First-principles data

Calculations on the C-decorated bcc Mo Σ3(110) twist GB (one solute atom per 0.84 nm²) with DFT (r2SCAN) (remark: only its sign was checked against measurements) yield a Rice-Wang change in the work of separation per solute atom (negative if embrittling) (solute at its most stable site on either fracture surface) of -0.43 eV and a change in the work of separation per area (solute at its most stable site on either fracture surface) of -0.08 J/m².